At the DFT (r2SCAN) level, tetragonal BaTiN2 (P4/nmm) shows an electron band mass of 0.33 m_0.
According to r2SCAN+rVV10, monoclinic Ag2CdSiTe3S (Cm) has an electron band mass of 0.15 m_0.
According to r2SCAN+rVV10, orthorhombic TlCeZnTe3 (Cmcm) has an electron band mass of 13.00 m_0.
At the r2SCAN+U level, orthorhombic Ba2U2O7 (Imma) shows an electron band mass of 2.70 m_0.